Calculated properties

## Pd2Te [P63/mmc]
PBEsol+DMFT results
largest long-lived d-shell local moment in the paramagnetic state: 0.030 μ_B
max. instantaneous d moment: 0.709 μ_B
mass enhancement m*/m: 1.044

## SrAu₂GaSn [I-4m2]
LDA results
atomic volume: 22.2 Å³ per atom

## MgLu₂O₄ [Imma]
HSE06 results
electron effective mass m*: 0.38 mₑ

## Mg₂Hg₄SeS₅ [Cm]
PET-OMat-S (machine-learned potential) results
atomic volume: 26.2 Å³ per atom